BaLaCrO4 (space group No. 107), double counting: following, kelvin: 600 by PBEsol+DMFT at 600 K, paramagnetic => Eg (DMFT, paramagnetic) 2.5 eV, largest screened local moment along one axis from paramagnetic DMFT 2.9 Bohr magnetons, maximum instantaneous local moment along a single axis (DMFT) 3.04 Bohr magnetons
CrVO3 (space group No. 13), double counting: following, kelvin: 600 by PBEsol+DMFT at 600 K, paramagnetic => Eg (DMFT, paramagnetic) 0.7 eV, largest screened local moment along one axis from paramagnetic DMFT 2.9 Bohr magnetons, maximum instantaneous local moment along a single axis (DMFT) 3.03 Bohr magnetons